Calculated properties

Compound & System & Functional & Remark & Solution energy (against bulk Ge) [eV] & Solution energy (against a free Ge atom) [eV] \\
\hline
amorphous SiOCN with 11% H and one added Ge atom & charge state +2, E$_{F}$ at midgap, averaged over the lowest-energy site of each cell & r²SCAN+rVV10 on r²SCAN geometries & not checked against measurements; the glass is a bond-switching model & 3.66 & -0.40 \\